Simulation summary

Calculations on the (100) surface of AgCu9 (space group Cmmm) (5.5 Å film) with r2SCAN yield a density of states within about 0.2 eV of the Fermi level of 0.329 states/eV per atom.

Calculations on monoclinic Sr₂Zn₂InGa₅ (space group C2) with PET-OMat-S (machine-learned potential) yield a transverse speed of sound in a polycrystal of 1.921 km/s and an elastic Debye temperature of 226.4 K.

With BEEF-vdW, we obtain for a neutral selenium monovacancy (site 8 of 8) in trigonal ZrTiSn₂Se₈ (space group P3m1) (calculated in a cell of 48 atoms) (remark: doubtful: the moment doesn't fit the electron count, so bands are partly filled on this k-mesh) a net spin moment of the cell of 1.339 μB and a largest spin moment on one atom of 0.200 μB.

Calculations on an orthorhombic CrCo₅(0 1 0) slab (space group Amm2) (d_slab = 3.7 Å) with MEAM (force field) yield a surface energy of 2.06 J/m².

Calculations on orthorhombic Ga₂NP (space group Pmc2₁) with r2SCAN yield a formation energy of -0.40 eV per atom.

Calculations on tellurium substituting for selenium in rhombohedral AgInSe₂ (space group R-3m) (on 1 of 26 sublattice sites) with PBEsol yield a lattice constant a of 3.949 Å, a lattice constant c of 19.42 Å, a mean distance from the doped site to its 6 nearest neighbours of 2.898 Å and a change in volume per atom of 0.835 %.

Calculations on selenium substituting for sulfur (site 1 of 3) in a sheet of InAlS₃ (on 1 of 24 sublattice sites) with HISS yield an ionization potential of 7.83 eV.

With HSE06, we obtain for an orthorhombic AuSnInSe₃(0 1 0) slab (space group Cmcm) (d_slab = 13.9 Å) a calculated smallest direct gap of 1.691 eV.